We ran BEEF-vdW on Cu on the Co site in MgLaCoAl<sub>2</sub> (space group P4/mmm) (1/8 substitution) (remark: doubtful: it includes the strain energy of another functional's geometry) and found that its substitution energy is 1.09 eV.
We ran SevenNet-l3i5 (machine-learned potential) on Ce substituting for Ta (site 2 of 2) in 6R-TaS2 (space group R3m) (1 in 8) (remark: doubtful: it includes the strain energy of another functional's geometry) and found that its substitution energy is -0.02 eV.
We ran HSE06 hybrid DFT on In substituting for Mg in MgHfNiZn (space group F-43m) (1 in 8) and found that its substitution energy is -0.48 eV.
When In on the Al site (5-fold site) in BaAl<sub>4</sub> (space group I4/mmm) (doped at 1 in 20, biaxially strained by -1.5% in the (001) plane) is calculated with DFT (PBEsol), the substitution energy is -0.06 eV.